| Compound | Symmetry | Case | Method | Remark | Result |
|---|---|---|---|---|---|
| low-k organosilicate glass (SiCOH) with a 1:3 CH3:Si ratio (Si30C10O55H30 supercell) | - | reaction Si-O + HCl → Si-Cl + H-O of one molecule with one Si-O bond, for one representative 1.62 Å Si–O bond, attacked Si coordinated by 4 O, leaving O by 2 Si, Si–O–Si angle 137° | transition-state theory on r2SCAN+rVV10 | not checked against measurements; the glass is a bond-switching model; may be several orders of magnitude too high; the highest of 2 saddles; rough, as the saddle's unstable mode wasn't resolved; a higher saddle may lie on the way; no tunnelling or back reaction | log10 of the rate constant in s⁻¹ (once the molecule is beside the bond, 25 °C) -13.9; log10 of the rate per bond in s⁻¹ (in equilibrium with the gas at 1 bar, 25 °C) -18.8 |
| self-adatom on the (331) surface of face-centered cubic iridium | - | bulk-truncated surface, enlarged supercell with 180 sites | r²SCAN | not checked against measurements; may include the magnetism of the slab's underside; uses lower magnetic states in which it wasn't relaxed | formation energy (against the bulk) 0.82 eV |
| cubic boron arsenide | - | In_B, uncharged | HSE06 (partly with r2SCAN force constants) + T-matrix | not checked against measurements; from a small supercell, whose images affect the defect strongly | resonant phonon-scattering frequency 2.8 THz |
| aqueous cleavage of the Si-C bond of Si(OH)3-CH2SiH3 (a cluster model of SiC or SiCO) by HF with H3O⁺ | - | direct reaction with 1 molar preassociated etchant, no adduct formed, 3 added explicit waters, not the lowest path identified | ωB97M-V/SMD//B3LYP-D4 | this method missed its lab check | Gibbs energy barrier at 25 °C (largest rise from the reactants or any minimum reached first) 149.8 kJ/mol |
| Si(001)-(2×1):H with one C atom in the nearest like top-layer position not directly bonded to the reaction site, which is itself not part of the H coverage | - | reaction Si2H6(g) → SiH3* + SiH3* (dissociative adsorption) at the two atoms of one dimer (bare Si and bare Si), 2.36 nm² surface cell | HSE06-D3(BJ)//r2SCAN+rVV10 with a CCSD(T) cluster correction | r2SCAN+rVV10 missed its lab check on barriers | activation barrier (from the adsorbed state) 0.47 eV; transition-state energy (relative to the separated reactants) 0.09 eV; reverse barrier 2.77 eV; overall barrier (largest rise from any state to a later one) 0.47 eV |
| gas-phase dissociative attachment (e + Bi(SiH3)3 → SiH3⁻ + Bi(SiH3)2) | - | - | ωB97M-V//ωB97X-D3(BJ) | not checked against measurements | thermochemical threshold energy at 0 K 0.87 eV |
| an isolated pair of neutral Ne and Sn atoms | - | lowest electronic state found, relative to the separate atoms | scalar-relativistic MP2 | not checked against measurements | interaction energy (0.5 Å apart) 989.4 eV; interaction energy (0.6 Å apart) 559.9 eV; interaction energy (0.7 Å apart) 337.9 eV; interaction energy (0.8 Å apart) 215.7 eV; interaction energy (0.9 Å apart) 140.9 eV; interaction energy (1 Å apart) 88.96 eV |
| ZB AlN containing 4.17% calcium and 4.17% zirconium (cation basis) | - | zero stress, one Al44Ca2Zr2N48 special quasirandom structure (SQS) | r2SCAN+rVV10 | - | mean Bader charge of Al 2.49 e; mean Bader charge of Zr 2.27 e; mean Bader charge of Ca 1.40 e; mean Bader charge of N -2.43 e |
| gas-phase dissociative ionization e⁻ + WCpH2 → WH2 + Cp⁺ + 2 e⁻ | - | - | r2SCAN-D4//ωB97X-D3(BJ) | not checked against measurements; a ground state's spin is unsure | thermochemical threshold energy at 0 K 12.22 eV |
| WSi2 | I4/mmm | free-standing 1.78 nm thick (101) film, 18 atomic layers, both faces Si-terminated and cut 0.99 Å above the next W layer, 300 K, current along [010] | PBEsol + non-self-consistent spin-orbit coupling on rescaled r2SCAN geometries | not checked against measurements | ballistic conductance per width (Fermi level shifted by -0.2 eV) 11.4 G₀/nm; ballistic conductance per width (Fermi level shifted by -0.1 eV) 10.4 G₀/nm; ballistic conductance per width (Fermi level shifted by +0.1 eV) 6.54 G₀/nm; ballistic conductance per width (Fermi level shifted by +0.2 eV) 5.59 G₀/nm |
| freestanding ZrO2 membrane with (101) faces and 6 cation layers, derived from the tetragonal P42/nmc polymorph | - | indexed on a 3.6 × 3.6 × 5.2 Å cell, 1×2 cell, bare, doped with 2 Y for Zr and 1 O vacancy per 91 Å² cell, dopants in the second cation layer | r2SCAN on r2SCAN+rVV10 geometries | the same calculation in r2SCAN+rVV10 missed its lab check | segregation energy from the film's middle (negative if favorable) -0.582 eV per Y |
| Ga(NMe2)3 adsorbed on bare bixbyite In2O3(111) | - | non-dissociative adsorption, θ = 0.56 nm⁻² | RPBE-D3//r2SCAN+rVV10 | not checked against measurements; the gap nearly closes, so it's sensitive to the cell and method; counts from the monomer, though the vapour can be largely dimers | adsorption energy (negative if bound) -2.75 eV |
| gas-phase dissociative ionization e⁻ + Hthd → (CH3)3CC(OH)CHCO + tBu⁺ + 2 e⁻ | - | parent molecule: 2,2,6,6-tetramethyl-3,5-heptanedione (enol) | ωB97M-V//ωB97X-D3(BJ) | - | thermochemical threshold energy at 0 K 10.20 eV |
| adsorbate-free Mo(110) | - | one impact of a neutral 15 eV Ar atom, normal incidence, aimed 0.1 Å from the topmost Mo atom, impact parameters 0.10 Å to top-layer Mo and 1.47 Å to Mo lying 2.1 Å below the top, slab temperature 0 K, depth measured from the topmost host atom (negative above it) | r2SCAN molecular dynamics | one trajectory, not a mean | depth of the projectile (at 1.3 fs) -4.19 Å; depth of the projectile (at 8.9 fs) -3.54 Å; depth of the projectile (at 16.6 fs) -2.89 Å; depth of the projectile (at 24.3 fs) -2.24 Å; depth of the projectile (at 35 fs) -1.57 Å; depth of the projectile (at 55.1 fs) -2.13 Å |
| amorphous oxide with a metal composition of In:Ga:Zn = 5:1:3 | - | In atom (bonded to 5 O at 2.03 to 2.24 Å), undefected host, quenched structure no. 3 | r²SCAN | such values missed their lab check, which had only other elements; a learned potential made the glass | quadrupole coupling C_Q of ¹¹⁵In -159 MHz; field-gradient asymmetry η 0.66 |
| methylated amorphous SiO2 (a model of SiOCH), with 2.8 Si-CH3 and 1.4 OH per nm² | - | reaction Ru(dmbd)(CO)3 → Ru(dmbd)(CO)2* + CO (Ru(dmbd)(CO)3 = tricarbonyl(2,3-dimethylbutadiene)ruthenium) at a full inhibitor layer of (dimethylamino)trimethylsilane (bound by SiMe3(NMe2) + H* → SiC3H9* + C2H7N; 0.7 per nm²), 1.45 nm² cell, gas at 10 Pa | transition-state theory on rev-vdW-DF2//r2SCAN+rVV10 | not checked against measurements; a product has no bond to the surface, and might desorb; from a constrained structure, not a true saddle; one patch of a glass that a learned potential made; the slab may have a lower form; with estimated vibrations | log10 of the net rate per site in s⁻¹, ignoring competing reactions (150 °C) -19.2; log10 of the net rate per site in s⁻¹, ignoring competing reactions (250 °C) -15.9; log10 of the net rate per site in s⁻¹, ignoring competing reactions (350 °C) -13.6 |
| cubic indium phosphide | F-43m | v_P, spin magnetic moments of 1 and 0 μB in charge states +2 and +1, respectively | DD-r2SCAN | one charge is never the lowest (negative U); such values missed their lab check | relaxation energy (charge +1, from the geometry of charge +2) 0.65 eV |
| gaseous Li(NMe2) | - | - | PBE0-D3(BJ) | - | Li-N distance (centre to ligand) 1.737 Å; intrinsic atomic orbital charge on the central Li 0.90 e; Bader charge on the central Li 0.90 e |
| polar orthorhombic ZrO2 with Ge substituting for 3.12% of the cations | - | zero stress, one Zr31GeO64 special quasirandom structure (SQS) | HSE06 | not checked against measurements | lattice constant a 5.283 Å; lattice constant b 5.047 Å; lattice constant c 5.076 Å |
| ring opening of adsorbed cyclo[CCH(O)CH2CH2CCHCHCH] to CCHCHCHCCH2CH2CHO* on Rh(111) | - | - | rev-vdW-DF2 | this method missed its lab check | activation barrier from the adsorbed reactant 0.78 eV |
| one excess Be atom in hydrogenated a-SiCN at 39 at.% H | - | in the +1 charge state, mean over the most stable site of each cell | r²SCAN | the glass is a bond-switching model; charge or spin leaves the guest in some cells | Bader charge of Be 1.72 e; net spin moment 1 μB |
| CuAu-I ordered InGaAs2 | - | As-vacancy-assisted migration of As-site Sb, an ordered alloy, path: the lowest for long-range travel, charge +1 | r²SCAN | a rival form or path lies close; not checked against measurements | migration barrier at a hydrostatic volume change of -1.5% 2.614 eV; migration barrier at a hydrostatic volume change of +1.5% 2.610 eV; migration barrier at -2% biaxial strain in the (001) plane 2.441 eV; migration barrier at -1% strain under uniaxial stress along [100] of the tetragonal cell in the most favourable orientation 2.609 eV; migration barrier at +1% strain under uniaxial stress along [100] of the tetragonal cell in the most favourable orientation 2.684 eV |
| C2H2 on Cu(111) | - | - | detailed balance with unit sticking on optB88-vdW//rev-vdW-DF2 | the same calculation in rev-vdW-DF2 missed its lab check on binding energies | log10 of the desorption rate constant in s⁻¹ (200 °C) 2.9; log10 of the desorption rate constant in s⁻¹ (300 °C) 5.3; log10 of the desorption rate constant in s⁻¹ (400 °C) 7.0 |
| vapor-phase ligand metathesis of GaF3 with AlCl3 giving GaClF2 and AlCl2F | - | - | collision theory for hard spheres 5 Å across | not checked against measurements; no saddle was found, and the real rate may be far lower; the pair may be trapped as a complex | log10 of an upper bound on the rate constant in cm³ molecule⁻¹ s⁻¹ (100 °C, high-pressure limit) -9.6; log10 of an upper bound on the rate constant in cm³ molecule⁻¹ s⁻¹ (200 °C, high-pressure limit) -9.5; log10 of an upper bound on the rate constant in cm³ molecule⁻¹ s⁻¹ (300 °C, high-pressure limit) -9.5; log10 of an upper bound on the rate constant in cm³ molecule⁻¹ s⁻¹ (400 °C, high-pressure limit) -9.4 |
| amorphous In-Ga-Zn oxide (In:Ga:Zn = 3:1:1) | - | Ga atom (neighbours O at 1.79, 1.82, 1.83 and 1.90 Å; nearest metal Zn at 3.16 Å), defect-free, quenched sample 4 | HSE06 ΔSCF on r2SCAN geometries | not checked against measurements; a learned potential made the glass | core-level Ga 2p binding-energy shift (relative to its element's mean in the defect-free film) -0.18 eV |
| gas-phase reaction Ru(CH2CHCHCH2)(CO)3 → Ru(CO)3 + CH2CHCHCH2 | - | - | a collision-limit estimate on PBE0-D3(BJ) with Lindemann falloff | not checked against measurements | log10 of an upper bound on the rate constant in s⁻¹ (300 °C, in 100 Pa of N2) -4.2 |
| amorphous In-Zn oxide (In:Zn = 1:5) | - | O atom (bonded to 1 In and 3 Zn; 2.34 Å from the defect) at interstitial H (charge -1; as a hydroxyl; nearest metals Zn at 2.4 Å, Zn at 2.5 Å, Zn at 2.5 Å, Zn at 2.5 Å and Zn at 2.6 Å) | r²SCAN | not checked against measurements; a learned potential made the glass; it may ionize in a larger cell; metals trap two of the electrons, and in HSE06 such forms are almost never as stable as charge +1; without the cell's charged background, about 0.2 eV higher per unit of positive charge; with the core hole its sign may differ | initial-state O 1s binding-energy shift (relative to its element's mean in the defect-free film) 0.15 eV; initial-state O 1s binding-energy shift (relative to the same atom without the defect) -0.15 eV |
| amorphous InGaZnO4 of low density (4.75 g/cm³) | - | Zn atom (neighbours O at 1.91, 1.96, 1.96 and 2.19 Å; nearest metal Ga at 2.69 Å; 2.92 Å from the defect) at an O vacancy (charge +1; the missing O was bonded to 1 In, 1 Ga and 2 Zn; nearest metals Zn at 2.1 Å, Ga at 2.2 Å, In at 2.4 Å, Zn at 2.9 Å and Zn at 2.9 Å) | LAK on r2SCAN geometries | a learned potential made the glass; this form is never the stable one in HSE06 | net s spin on the atom (in its PAW sphere) 0.004 electrons; net p spin on the atom (in its PAW sphere) 0.004 electrons; net d spin on the atom (in its PAW sphere) 0.003 electrons |
| clean RuAl(110) slab | - | C atom (bonded to 3 H and C; C-C 1.52 Å) of intact adsorbed GaEt3, coverage 1.00 × 10¹⁴ cm⁻² | PBEsol ΔSCF on r2SCAN+rVV10 geometries | its lab check passed, but had no case like this; partly dissociated, with a bond stretched by over 18%; at best metastable, as a reacted form is lower | core-level C 1s binding energy (from the Fermi level, calibrated to one measured line) 284.42 eV |
| Si–Si bond cleavage in the silicon cluster model SiH(SiH3)2-SiH3 by two HF molecules in aqueous solution | - | 3 extra explicit H2O, [preassociated etchant] = 1 M, associative mechanism | DLPNO-CCSD(T)/CBS//B3LYP-D4 plus ωB97M-V/SMD solvation | this method missed its lab check | Gibbs energy of the reactant complex relative to the separated reactants (25 °C) 34.6 kJ/mol; Gibbs energy of the first transition state relative to the separated reactants (Si-F forms and 2 H transfers, 25 °C) 131.8 kJ/mol; Gibbs energy of the intermediate relative to the separated reactants (adduct, 25 °C) 123.7 kJ/mol; Gibbs energy of the second transition state relative to the separated reactants (Si-Si breaks and H transfer, 25 °C) 148.9 kJ/mol; Gibbs energy of the product complex relative to the separated reactants (25 °C) -25.8 kJ/mol |
| amorphous oxide with a metal composition of In:Ga:Zn = 4:1:1 | - | O atom (bonded to 2 In and 1 Zn; to 3 In and 1 Zn without the defect; 3.83 Å from the defect) at an O vacancy holding two H (charge +2; as one H on metal and a hydroxyl; the missing O was bonded to 3 In and 1 Ga; nearest metals In at 2.2 Å, In at 2.2 Å, In at 2.3 Å, Ga at 2.4 Å and In at 3.1 Å) | LAK on r2SCAN geometries | such values missed their lab check; a learned potential made the glass | quadrupole coupling C_Q of ¹⁷O 3.64 MHz |
| bond breaking in a free WCl molecule to give neutral W and Cl atoms | - | - | B2GP-PLYP-D3(BJ)//ωB97X-D3(BJ) | not checked against measurements; a ground state's spin is unsure | bond dissociation energy at 0 K 4.32 eV |